First-principles data

According to DFT (r2SCAN), platinum diantimonide in Pnnm, No. 58 has a magnetic moment of 0.00 μB per atom.

At the DFT (r2SCAN) level, NiV₂Sb₆ in I4/m, No. 87 shows a magnetic moment of 0.00 μB per atom.

At the r2SCAN+rVV10 level, CuYSiSe₄ in I4̄, No. 82 shows a magnetic moment of 0.00 μB per atom.

According to DFT (r2SCAN), CuAg₂F₆ in P2₁/c, No. 14 has a magnetic moment of 0.00 μB per atom.

According to DFT (r2SCAN), HgYCsF₆ in Pmmm, No. 47 has a magnetic moment of 0.00 μB per atom.

According to DFT (r2SCAN), Cu₂Tl₇F₁₁ in Amm2, No. 38 has a magnetic moment of 0.00 μB per atom.

At the r2SCAN+rVV10 level, Be₃MgKN₃ in P3̄1m, No. 162 shows a magnetic moment of 0.00 μB per atom.

At the DFT (PBE) level, stannite-type CFTSe shows a magnetic moment of 0.00 μB per atom.

According to DFT (PBE), Eu4O3Br2 in P-3m1 has a magnetic moment of 3.11 μB per atom.

At the DFT (r2SCAN) level, La2MoO6 in I41/acd shows a magnetic moment of 0.00 μB per atom.

At the DFT (r2SCAN) level, Ga₃K₂ in I4/mmm, No. 139 shows a magnetic moment of 0.00 μB per atom.

At the DFT (r2SCAN) level, IrRbF₇ in R3, No. 146 shows a magnetic moment of 0.33 μB per atom.

According to DFT (r2SCAN), AlCo₄Sc₃ in I4/mmm, No. 139 has a magnetic moment of 0.00 μB per atom.

According to r2SCAN+U, zinc-blende copper(I) chloride in F4̄3m, No. 216 has a magnetic moment of 0.00 μB per atom.

According to DFT (r2SCAN), Au₃Th₆Y in P6₃mc, No. 186 has a magnetic moment of 0.00 μB per atom.

According to DFT (r2SCAN), Ba5CaSi2O10 in C2 has a magnetic moment of 0.00 μB per atom.

At the DFT (PBE) level, KCsIBr in C2/m, No. 12 shows a magnetic moment of 0.00 μB per atom.

According to DFT (r2SCAN), SnRu₄Mn₂V in P4/mmm, No. 123 has a magnetic moment of 0.00 μB per atom.

At the DFT (r2SCAN) level, SnNi₂Sb in P6̄m2, No. 187 shows a magnetic moment of 0.00 μB per atom.

At the DFT (PBE) level, ZrOsP in Pnma shows a magnetic moment of 0.00 μB per atom.

According to DFT (r2SCAN), MgMn3Ni3Ir in R-3m has a magnetic moment of 1.75 μB per atom.

At the r2SCAN+U level, RbNiCrF6 in Imma (remark: the magnetic order is undecided) shows a magnetic moment of 0.11 μB per atom.

According to DFT (r2SCAN), LuPb₂SbO₆ in R3, No. 146 has a magnetic moment of 0.00 μB per atom.

At the DFT (r2SCAN) level, Ir₃Mg₂Y in P3̄m1, No. 164 shows a magnetic moment of 0.00 μB per atom.